According to HSE06 on r2SCAN geometries, an In atom (bonded to 5 O at 2.03 to 2.54 Å) in InGaZnO4 in the amorphous state (defect-free, quenched sample 5) (remark: such values missed their lab check, which had only other elements; a learned potential made the glass) has a ¹¹⁵In quadrupolar coupling constant C_Q of 199 MHz.